Calculated properties

BLYP predicts that tetragonal NaLiS2 (I-4m2) (remark: doubtful) has an orientationally averaged effective hole mass (harmonic average) of 0.950 m_e.
DFT (LDA) predicts that WMoSTe3 (P21/m) has an orientationally averaged effective hole mass (harmonic average) of 2.116 m_e.